Simulation summary

YScGaN$_{3}$ (Imm2)
functional: rSCAN
remark: doubtful: it includes the strain energy of another functional's geometry
formation energy: -1.4 eV/atom

VNb$_{2}$TaO$_{8}$ (Cmmm)
functional: PBEsol
remark: doubtful: it includes the strain energy of another functional's geometry
formation energy: -2.6 eV/atom